Computed values

| Formula | Symmetry | Method | Remark | Result |
|---|---|---|---|---|
| Au₃Ra₄ | #12 | r²SCAN | - | visible transmittance T_vis at a film thickness of 10 nm 50 %; spectral width of the indefinite-permittivity range 0.00 eV; mean imaginary part of the interband dielectric function from 800 to 2500 nm 24 |
| TiNpTlO₆ | #149 | r²SCAN shifted to the HSE06 gap | - | n_∞ 2.24; clamped-ion dielectric permittivity ε(∞) 5.01; optical constant n at 589 nm 2.42; Δn (long-wavelength limit) 0.190; birefringence Δn at 589 nm 0.222; photon energy hν at the 1 per micron onset of direct absorption 2.35 eV |
| In₈Rh₄Ca | #139 | r²SCAN | - | resistivity–mean free path product along the worst axis 23.0 ×10⁻¹⁶ Ω m² |
| IrNi₃Sr₂Sb₄ | #115 | r²SCAN | - | electric field gradient V_zz at Sr -0.85 ×10²¹ V/m²; Sr-site field-gradient asymmetry parameter 0.80; size of the Sr NMR quadrupolar coupling C_Q 6.30 MHz; position of the highest-frequency peak in the strontium NQR spectrum 0.993 MHz |
| Au₆Pd₂Nb | #12 | r²SCAN | - | size of the Pd NMR quadrupolar coupling C_Q 74.8 MHz; position of the highest-frequency peak in the palladium NQR spectrum 21.3 MHz |
| SnZnCaO₄ | #74 | r²SCAN | - | C11 191 GPa; C12 75.4 GPa; C13 128 GPa; C22 243 GPa; C23 116 GPa; C33 148 GPa |
| Al2SbAs | I-42d | r²SCAN+rVV10 | - | energy offset between the first and second valence bands 0.00 eV |
| BiYSiO₅ | #61 | r²SCAN | - | 4d-projected electron count per Y site in the occupied bands 1.1; normalized first moment of the occupied Y 4d projected density of states about the VBM -2.75 eV; 6s-projected electron count per Bi site in the occupied bands 1.7; normalized first moment of the occupied Bi 6s projected density of states about the VBM -7.65 eV; 6p-projected electron count per Bi site in the occupied bands 1.3; normalized first moment of the occupied Bi 6p projected density of states about the VBM -3.21 eV |
| Al₆GaHf₂ | #12 | r²SCAN | - | Hf 5d partial density of states at the Fermi level per eV per Hf atom 0.52; Ga 4s partial density of states at the Fermi level per eV per Ga atom 0.016; Ga 4p partial density of states at the Fermi level per eV per Ga atom 0.078; Al 3p partial density of states at the Fermi level per eV per Al atom 0.16 |
| Cd₂Sr₅Sb₅F | #63 | r²SCAN+rVV10 | - | theoretical E_g^SOC 0.00 eV |
| C₅H₅ClCuN₃O₂ | #14 | r²SCAN+rVV10 shifted to the HSE06 gap | - | refractive index at 589 nm for light polarized at 26° to a 1.73; 589 nm refractive index for polarization 24° off the c-axis 2.19; real part of the refractive index for E ∥ b at 589 nm 2.36 |
| Bi₂In₂Sr₂Sb | #12 | r²SCAN+rVV10 | metallic, and in good metals electrons carry most of the heat | B/G ratio 2.26; longitudinal wave velocity 2.79 km/s; v_t 1.47 km/s; v_m 1.64 km/s; T_Debye 152 K; minimum lattice thermal conductivity 0.31 W/(m·K) |